Simulation summary

Compound	Symmetry	System	measured	Method	Remark	Result
ZrTiPb2O6	Amm2	-	PbZr0.5Ti0.5O3 (alloy): shear modulus 30 GPa (ceramic, sample possibly porous)	MACE-MPA-0 (machine-learned potential)	doubtful: it relaxed to a cell whose proportions differ from the given one's by over 8%	polycrystalline shear modulus in the Voigt-Reuss-Hill approximation 25.23 GPa; polycrystalline Young's modulus (Hill) 67.01 GPa; Poisson's ratio (Voigt–Reuss–Hill average) 0.328; speed of sound (longitudinal, polycrystalline) 3.689 km/s; transverse sound velocity vt of the polycrystalline aggregate 1.866 km/s; elastic Debye temperature θD 253.2 K
FeNbSb	F-43m	-	-	r²SCAN	-	polycrystalline shear modulus in the Voigt-Reuss-Hill approximation 88.80 GPa; polycrystalline Young's modulus (Hill) 228.8 GPa; elastic tensor component C11 342.2 GPa; elastic tensor component C12 98.55 GPa; elastic tensor component C44 71.72 GPa
Ru3W	Pmmm	-	-	PET-OMat-S (machine-learned potential)	-	polycrystalline shear modulus in the Voigt-Reuss-Hill approximation 143.5 GPa; polycrystalline Young's modulus (Hill) 369.0 GPa; Poisson's ratio (Voigt–Reuss–Hill average) 0.286; speed of sound (longitudinal, polycrystalline) 5.839 km/s; transverse sound velocity vt of the polycrystalline aggregate 3.199 km/s; elastic Debye temperature θD 436.3 K
Al3Ga3N4As2	Cm	-	-	PET-OMat-S (machine-learned potential)	-	polycrystalline shear modulus in the Voigt-Reuss-Hill approximation 57.30 GPa; polycrystalline Young's modulus (Hill) 147.4 GPa
In4GaBP6	Cm	-	-	PET-OMAD-S (machine-learned potential)	-	polycrystalline shear modulus in the Voigt-Reuss-Hill approximation 37.06 GPa; polycrystalline Young's modulus (Hill) 95.30 GPa; Poisson's ratio (Voigt–Reuss–Hill average) 0.286; empirically predicted hardness HV 5.597 GPa; speed of sound (longitudinal, polycrystalline) 5.178 km/s; transverse sound velocity vt of the polycrystalline aggregate 2.836 km/s
SnZnO3	R32	initial space group R32	-	SevenNet-l3i5 (machine-learned potential)	-	polycrystalline shear modulus in the Voigt-Reuss-Hill approximation 48.60 GPa; polycrystalline Young's modulus (Hill) 131.7 GPa; elastic tensor component C11 241.8 GPa; elastic tensor component C12 136.6 GPa; elastic tensor component C13 95.24 GPa; elastic tensor component C33 227.7 GPa
hexagonal La2O3	-	-	-	r²SCAN	-	polycrystalline shear modulus in the Voigt-Reuss-Hill approximation 39.57 GPa; polycrystalline Young's modulus (Hill) 107.2 GPa; elastic tensor component C11 211.1 GPa; elastic tensor component C12 129.6 GPa; elastic tensor component C13 85.72 GPa
AlGa4In2N7	Imm2	-	-	PET-OMat-S+D3(BJ) (machine-learned potential)	-	polycrystalline shear modulus in the Voigt-Reuss-Hill approximation 86.70 GPa; polycrystalline Young's modulus (Hill) 220.6 GPa; Poisson's ratio (Voigt–Reuss–Hill average) 0.272; empirically predicted hardness HV 13.09 GPa; speed of sound (longitudinal, polycrystalline) 6.777 km/s; transverse sound velocity vt of the polycrystalline aggregate 3.790 km/s